[LDA] trigonal ordered MoS0.5Te1.5 (P3m1), +1% biaxial strain in the (0001) plane: energy difference ΔE with respect to the unstrained lattice = 2.674 meV atom⁻¹, average in-plane stress (tensile positive) = 1.851 GPa
[r²SCAN] cubic NaBa4Ta3O12 (Im-3m), +3% shear strain between [110] and [001]: energy difference ΔE with respect to the unstrained lattice = 3.355 meV atom⁻¹, shear component of the stress tensor = 2.524 GPa
[rigid-ion Morse (force field)] orthorhombic Ba2ZnO3 (Immm), -1% uniaxial strain along [100]: energy difference ΔE with respect to the unstrained lattice = 0.446 meV atom⁻¹, uniaxial stress σ (positive in tension) = -0.823 GPa
[r2SCAN+D3(BJ)] orthorhombic BeZnSeTe (Pmm2), -2% biaxial strain in the (010) plane: energy difference ΔE with respect to the unstrained lattice = 8.271 meV atom⁻¹, average in-plane stress (tensile positive) = -2.816 GPa
[r2SCAN+D3(BJ)] trigonal InGa2TeSe2 (P3m1), -1% biaxial strain in the (0001) plane: energy difference ΔE with respect to the unstrained lattice = 1.912 meV atom⁻¹, average in-plane stress (tensile positive) = -1.036 GPa
[r2SCAN+D3(BJ)] monoclinic Ti2SnPtS8 (P2/m), -0.5% biaxial strain in the (001) plane: energy difference ΔE with respect to the unstrained lattice = 0.574 meV atom⁻¹, average in-plane stress (tensile positive) = -0.829 GPa
[r²SCAN] Mg3Pb4S3Se4 (R3m), +2.25% shear strain between [11-20] and [0001]: energy difference ΔE with respect to the unstrained lattice = 1.584 meV atom⁻¹, shear component of the stress tensor = 0.931 GPa
[PBEsol] monoclinic SiSe2 (P21/c), -3% uniaxial strain along [010]: energy difference ΔE with respect to the unstrained lattice = 1.179 meV atom⁻¹, uniaxial stress σ (positive in tension) = -0.477 GPa
[SG4] orthorhombic ordered Ba0.5Sr0.5Al2S4 (C222), +1% biaxial strain in the (100) plane: energy difference ΔE with respect to the unstrained lattice = 0.930 meV atom⁻¹, average in-plane stress (tensile positive) = 0.682 GPa
[SevenNet-0 (machine-learned potential)] Y3ZnGa2 (I4/mmm), +3% biaxial strain in the (001) plane, other dimensions held: energy difference ΔE with respect to the unstrained lattice = 16.54 meV atom⁻¹, average in-plane stress (tensile positive) = 3.601 GPa
[SevenNet-l3i5 (machine-learned potential)] Ca2Ag7AuP4 (Pm), +1.2% biaxial strain in the (001) plane: energy difference ΔE with respect to the unstrained lattice = 1.601 meV atom⁻¹, average in-plane stress (tensile positive) = 1.099 GPa
[PBEsol] monoclinic CsY5S8 (C2/m), -3.6% biaxial strain in the (001) plane: energy difference ΔE with respect to the unstrained lattice = 22.73 meV atom⁻¹, average in-plane stress (tensile positive) = -3.920 GPa
[r²SCAN] tetragonal Ti2MnIr2PdAl2 (P-4m2), +2.4% biaxial strain in the (001) plane (remark: doubtful): energy difference ΔE with respect to the unstrained lattice = 12.25 meV atom⁻¹
[r²SCAN] AgAlS2 (P3m1), +3% shear strain between [1-100] and [0001]: energy difference ΔE with respect to the unstrained lattice = 1.129 meV atom⁻¹, shear component of the stress tensor = 0.672 GPa
[CHGNet 0.3.0 (machine-learned potential)] monoclinic Sr3Ca3HfO8 (C2/m), -1% uniaxial strain along [001]: energy difference ΔE with respect to the unstrained lattice = 0.574 meV atom⁻¹, uniaxial stress σ (positive in tension) = -1.132 GPa
[PET-OMat-S (machine-learned potential)] orthorhombic NbFeIrNi (Pmmm), -4.5% biaxial strain in the (001) plane: energy difference ΔE with respect to the unstrained lattice = 50.40 meV atom⁻¹, average in-plane stress (tensile positive) = -15.68 GPa